Calculated properties

r2SCAN predicts that monoclinic Co2 Cu1 O4 Pt1 in P2/m, monoclinic has a ρ of 9.114 g cm⁻³, a mean nearest-neighbour (NN) spacing of 1.905 angstrom, an average distance d_avg from Pt to the 2 nearest atoms of 1.976 angstrom and an average distance d_avg from Cu to the 2 nearest atoms of 1.918 angstrom.

HSE06 predicts that orthorhombic Ir3 Ni3 Zr2 in Pmmm, orthorhombic has a mean density of states in a window of roughly ±0.4 eV centred on E_F of 0.551 states/eV per atom, a G_VRH of 117.1 GPa, a Hill Young's modulus E_H of 301.4 GPa and a ν_H of 0.287.

PBEsol predicts that the point defect Sc_{Ta} (next to 2 Ag, 7 Al, 3 Cu and 4 Ta) in monoclinic Ag1 Al2 Cu1 Ta2 in Pm, monoclinic (1 in 12) has a mean density of states in a window of roughly ±0.4 eV centred on E_F of 0.718 states/eV per atom.

HISS predicts that CoPt2Ni2Si4 in P3m1 has a mean density of states in a window of roughly ±0.2 eV centred on E_F of 0.293 states/eV per atom.

HISS gives a nanosheet of monoclinic ordered SnS0.5Se1.5 in Cm, monoclinic (2 layers) (remark: doubtful) a valence band maximum below the vacuum level of 6.76 eV.

r2SCAN+D3(BJ)-ATM predicts that the point defect Au_{Ga} in delafossite copper gallium oxide (14.3% Au) has a net magnetic moment of the simulation cell (spin only) of 2 μ_B and a largest local spin magnetic moment μ_spin of 0.801 μ_B.

PBEsol predicts that the point defect Sn_{P} (site 2 of 2) in monoclinic Al3 As1 P2 in P21, monoclinic (1 in 16) has a computed largest energy gap near the Fermi level of 1.095 eV and a computed HOMO-LUMO energy gap ΔE_HL of 0.000 eV.

BEEF-vdW predicts that trigonal Co2 P2 Ti1(11-20) surface in P-3m1, trigonal (3.6 Å film) (remark: doubtful) has an E_vac − E_F of 4.87 eV.

r2SCAN gives the point defect Xe_{i}^0 in rhombohedral MgHfO3 (magnesium hafnate) in R-3, rhombohedral (70-atom cell, from the pure elements) a formation enthalpy of 10.66 eV.

PET-OMAD-S (machine-learned potential) predicts that rhombohedral Ge3 Sc8 Se4 Sn1 in R-3m, rhombohedral has a V/N of 20.6 Å³ per atom.

r2SCAN+rVV10 gives orthorhombic Mg1 Ni6 Sc5 in Immm, orthorhombic a mean density of states in a window of roughly ±0.4 eV centred on E_F of 0.632 states/eV per atom.

r2SCAN gives S substituting for C in Cr23C6 in Fm-3m (1 in 6) an a-axis length of 10.57 angstrom, a mean distance between the dopant and its 8 nearest neighbours of 2.211 angstrom and a ΔV_atom/V_atom of 2.694 %.

rev-vdW-DF2 predicts that TiPt3S3Se5 in Cm has a V/N of 20.5 Å³ per atom.

HSE06 predicts that Au substituting for Pt in SrCaPtAl in R3m (25% Au) has a mean density of states in a window of roughly ±0.4 eV centred on E_F of 0.661 states/eV per atom.

r2SCAN gives trigonal Ag1 Cl6 Cs1 Te1(11-20) surface in P312, trigonal (10.4 Å film) a valence band maximum below the vacuum level of 6.43 eV.

PET-MAD-S 1.6 (machine-learned potential) gives trigonal F3 Fr1 K2 in P-3m1, trigonal an incompressibility of 30 GPa.

PBEsol predicts that orthorhombic Cd6 S1 Se5 in Cmmm, orthorhombic has a mean density of states in a window of roughly ±0.4 eV centred on E_F of 0.284 states/eV per atom.

r2SCAN gives a neutral Se vacancy (site 1 of 2) in Pd3NiSe6 in R3 (30-atom cell, from the pure elements) a formation enthalpy of 1.15 eV.

PBEsol gives the (010) surface of SrLa5Au6 in Cmmm (7.9 Å film) an E_vac − E_F of 2.95 eV.

HSE06 predicts that hexagonal Ag1 Cu1 Sr1 in P-6m2, hexagonal has a mean density of states in a window of roughly ±0.2 eV centred on E_F of 0.323 states/eV per atom and an average Fermi velocity of 8.671 10⁵ m/s.

HSE06+D3 gives monoclinic ordered PtSe0.25S1.75 in Pm, monoclinic an average distance d_avg from S to the 3 nearest atoms of 2.373 angstrom and an average distance d_avg from Se to the 3 nearest atoms of 2.470 angstrom.

PBEsol gives Pt substituting for Fe in ScFe4P2 in P42/mnm (1 in 16) a substitution energy E_sub of 0.50 eV.

r2SCAN+SOC gives trigonal Cu1 Zn6 Zr2(10-10) surface in P-3m1, trigonal (9.3 Å film) a surface energy γ of 1.49 J/m².

r2SCAN+SOC predicts that rhombohedral Pd1 Sr2 Zn1(11-20) surface in R3m, rhombohedral (4.4 Å film) (remark: doubtful: it includes the strain energy of another functional's geometry) has a surface energy γ of 0.60 J/m².

WC gives the (010) surface of GaAlS2Se in Cm (9.3 Å film) (remark: doubtful: the cells may differ in a second way, such as a distortion that only some of them made, so their differences needn't come from the stated change) a valence band maximum below the vacuum level of 5.89 eV.

r2SCAN gives monoclinic O6 Si2 W1 in C2/c, monoclinic a V/N of 11.3 Å³ per atom.

PBEsol predicts that trigonal Co1 Rh1 in P-3m1, trigonal has a net spin moment of 0.87 μB/atom.

PBEsol gives monoclinic Ag1 Au4 Sn1 in C2/m, monoclinic a V/N of 17.8 Å³ per atom.

LDA gives a nanosheet of monoclinic At3 In1 in C2/m, monoclinic (1 layer) (remark: doubtful: it includes the strain energy of another functional's geometry) an enthalpy of formation of -0.50 eV/atom.

HSE06 predicts that monoclinic Co7 Nb2 in C2/m, monoclinic (remark: doubtful: it includes the strain energy of another functional's geometry) has an enthalpy of formation of -0.01 eV/atom.

MACE-MPA-0 (machine-learned potential) gives V4Rh4Co in I4/mmm an elastic modulus C44 of 110.1 GPa and a ν_H of 0.348.

PET-OMat-S (machine-learned potential) gives Sn substituting for W in hP12-WB2 in P63/mmc (1 in 16) a substitution energy E_sub of 5.43 eV.